## orthorhombic niobium ruthenium phosphide NbRuP [Pnma, no. 62], after r2SCAN structural relaxation, unit cell with b < a < c
r²SCAN + spin-orbit coupling results
areal ballistic conductance for transport normal to the (111) plane: 0.195 ×10¹⁵ S/m²

## TaRhGe [Pnma], r2SCAN structure, axes b < a < c
r²SCAN + spin-orbit coupling results
areal ballistic conductance for transport normal to the (001) plane: 0.0927 ×10¹⁵ S/m²
areal ballistic conductance for transport normal to the (100) plane: 0.113 ×10¹⁵ S/m²
areal ballistic conductance for transport normal to the (010) plane: 0.121 ×10¹⁵ S/m²
areal ballistic conductance for transport normal to the (110) plane: 0.120 ×10¹⁵ S/m²
areal ballistic conductance for transport normal to the (101) plane: 0.102 ×10¹⁵ S/m²
areal ballistic conductance for transport normal to the (011) plane: 0.115 ×10¹⁵ S/m²

## tetragonal lithium copper phosphide LiCu2P2 [I4/mmm, no. 139], r2SCAN lattice parameters and atomic positions
DFT (PBEsol) results
areal ballistic conductance for transport normal to the (001) plane: 0.435 ×10¹⁵ S/m²
areal ballistic conductance for transport normal to the (100) plane: 0.411 ×10¹⁵ S/m²
areal ballistic conductance for transport normal to the (110) plane: 0.449 ×10¹⁵ S/m²
areal ballistic conductance for transport normal to the (101) plane: 0.428 ×10¹⁵ S/m²
areal ballistic conductance for transport normal to the (111) plane: 0.442 ×10¹⁵ S/m²

## WAlB [Cmcm]
TASK results
remark: not checked against measurements
areal ballistic conductance for transport normal to the (001) plane: 0.299 ×10¹⁵ S/m²
areal ballistic conductance for transport normal to the (100) plane: 0.434 ×10¹⁵ S/m²
areal ballistic conductance for transport normal to the (010) plane: 0.184 ×10¹⁵ S/m²
areal ballistic conductance for transport normal to the (110) plane: 0.425 ×10¹⁵ S/m²
areal ballistic conductance for transport normal to the (101) plane: 0.368 ×10¹⁵ S/m²
areal ballistic conductance for transport normal to the (011) plane: 0.294 ×10¹⁵ S/m²

## famatinite Cu3SbS4 [I-42m], r2SCAN structure
r2SCAN meta-GGA results
remark: it has a gap, or nearly one, in some functional, so may be no metal
areal ballistic conductance for transport normal to the (001) plane: 0.0531 ×10¹⁵ S/m²
areal ballistic conductance for transport normal to the (100) plane: 0.0608 ×10¹⁵ S/m²
areal ballistic conductance for transport normal to the (110) plane: 0.0618 ×10¹⁵ S/m²
areal ballistic conductance for transport normal to the (101) plane: 0.0597 ×10¹⁵ S/m²
areal ballistic conductance for transport normal to the (111) plane: 0.0605 ×10¹⁵ S/m²

## D0a TiCu3, r2SCAN-relaxed structure, a < c < b
r2SCAN meta-GGA results
areal ballistic conductance for transport normal to the (111) plane: 0.607 ×10¹⁵ S/m²

## C15 HfMo2
TASK results
remark: not checked against measurements
areal ballistic conductance for transport normal to the (001) plane: 0.611 ×10¹⁵ S/m²
areal ballistic conductance for transport normal to the (110) plane: 0.618 ×10¹⁵ S/m²
areal ballistic conductance for transport normal to the (111) plane: 0.603 ×10¹⁵ S/m²
mean ballistic G/A, averaged over all planes: 0.616 ×10¹⁵ S/m²

## Ni3P-type Ta3Ge, r2SCAN lattice parameters and atomic positions
HSE06 hybrid DFT results
areal ballistic conductance for transport normal to the (001) plane: 0.168 ×10¹⁵ S/m²
areal ballistic conductance for transport normal to the (100) plane: 0.208 ×10¹⁵ S/m²
areal ballistic conductance for transport normal to the (110) plane: 0.208 ×10¹⁵ S/m²
areal ballistic conductance for transport normal to the (101) plane: 0.178 ×10¹⁵ S/m²
areal ballistic conductance for transport normal to the (111) plane: 0.185 ×10¹⁵ S/m²

## C14 Laves phase Li2Ca, r2SCAN lattice parameters and atomic positions
DFT (PBEsol) results
areal ballistic conductance for transport normal to the (0001) plane: 0.410 ×10¹⁵ S/m²
areal ballistic conductance for transport normal to the (10-10) plane: 0.571 ×10¹⁵ S/m²
areal ballistic conductance for transport normal to the (11-20) plane: 0.585 ×10¹⁵ S/m²
areal ballistic conductance for transport normal to the (10-11) plane: 0.553 ×10¹⁵ S/m²

## Y2Pt [Pnma], r2SCAN structure, axes b < a < c
HSE06 hybrid DFT results
areal ballistic conductance for transport normal to the (001) plane: 0.309 ×10¹⁵ S/m²
areal ballistic conductance for transport normal to the (100) plane: 0.235 ×10¹⁵ S/m²
areal ballistic conductance for transport normal to the (010) plane: 0.436 ×10¹⁵ S/m²
areal ballistic conductance for transport normal to the (110) plane: 0.386 ×10¹⁵ S/m²
areal ballistic conductance for transport normal to the (101) plane: 0.264 ×10¹⁵ S/m²
areal ballistic conductance for transport normal to the (011) plane: 0.407 ×10¹⁵ S/m²

## orthorhombic Mg-Ga compound MgGa2 [Pbam, no. 55], r2SCAN-relaxed structure, c < a < b
r2SCAN meta-GGA results
areal ballistic conductance for transport normal to the (001) plane: 0.521 ×10¹⁵ S/m²
areal ballistic conductance for transport normal to the (100) plane: 0.391 ×10¹⁵ S/m²
areal ballistic conductance for transport normal to the (010) plane: 0.271 ×10¹⁵ S/m²
areal ballistic conductance for transport normal to the (110) plane: 0.382 ×10¹⁵ S/m²
areal ballistic conductance for transport normal to the (101) plane: 0.502 ×10¹⁵ S/m²
areal ballistic conductance for transport normal to the (011) plane: 0.516 ×10¹⁵ S/m²

## orthorhombic yttrium rhodium silicide YRhSi [Pnma, no. 62], after r2SCAN structural relaxation, unit cell with b < a < c
r2SCAN meta-GGA results
areal ballistic conductance for transport normal to the (001) plane: 0.270 ×10¹⁵ S/m²
areal ballistic conductance for transport normal to the (100) plane: 0.283 ×10¹⁵ S/m²
areal ballistic conductance for transport normal to the (010) plane: 0.407 ×10¹⁵ S/m²
areal ballistic conductance for transport normal to the (110) plane: 0.385 ×10¹⁵ S/m²
areal ballistic conductance for transport normal to the (101) plane: 0.294 ×10¹⁵ S/m²
areal ballistic conductance for transport normal to the (011) plane: 0.400 ×10¹⁵ S/m²

## α-LuAlB4, r2SCAN-relaxed structure, c < a < b
HSE06 hybrid DFT results
areal ballistic conductance for transport normal to the (001) plane: 0.444 ×10¹⁵ S/m²
areal ballistic conductance for transport normal to the (100) plane: 0.254 ×10¹⁵ S/m²
areal ballistic conductance for transport normal to the (010) plane: 0.255 ×10¹⁵ S/m²
areal ballistic conductance for transport normal to the (110) plane: 0.254 ×10¹⁵ S/m²
areal ballistic conductance for transport normal to the (101) plane: 0.405 ×10¹⁵ S/m²
areal ballistic conductance for transport normal to the (011) plane: 0.432 ×10¹⁵ S/m²

## orthorhombic La-Pd-Ga compound LaPd2Ga [Pnma, no. 62], r2SCAN-relaxed structure, c < b < a
LAK results
areal ballistic conductance for transport normal to the (001) plane: 0.286 ×10¹⁵ S/m²
areal ballistic conductance for transport normal to the (100) plane: 0.281 ×10¹⁵ S/m²
areal ballistic conductance for transport normal to the (010) plane: 0.363 ×10¹⁵ S/m²
areal ballistic conductance for transport normal to the (110) plane: 0.333 ×10¹⁵ S/m²
areal ballistic conductance for transport normal to the (101) plane: 0.291 ×10¹⁵ S/m²
areal ballistic conductance for transport normal to the (011) plane: 0.328 ×10¹⁵ S/m²

## filled β-Mn-type Mo3Pd2N, r2SCAN lattice parameters and atomic positions
HSE06 hybrid DFT results
areal ballistic conductance for transport normal to the (001) plane: 0.150 ×10¹⁵ S/m²
areal ballistic conductance for transport normal to the (110) plane: 0.138 ×10¹⁵ S/m²
areal ballistic conductance for transport normal to the (111) plane: 0.142 ×10¹⁵ S/m²

## tetragonal Nb-Ru compound NbRu [P4/mmm, no. 123], r2SCAN lattice parameters and atomic positions
r2SCAN meta-GGA results
remark: the lattice has imaginary phonons at 295 K in one or more functionals
areal ballistic conductance for transport normal to the (001) plane: 1.45 ×10¹⁵ S/m²
areal ballistic conductance for transport normal to the (100) plane: 1.27 ×10¹⁵ S/m²
areal ballistic conductance for transport normal to the (110) plane: 1.26 ×10¹⁵ S/m²
areal ballistic conductance for transport normal to the (101) plane: 1.44 ×10¹⁵ S/m²
areal ballistic conductance for transport normal to the (111) plane: 1.42 ×10¹⁵ S/m²